BST50 (BaSrTi2O6) (#123) ([001] axis strained uniaxially by -0.5%) was studied in GGA-PBEsol (remark: doubtful), where its direction-averaged hole mass mh (harmonic mean) equals 1.137 m₀.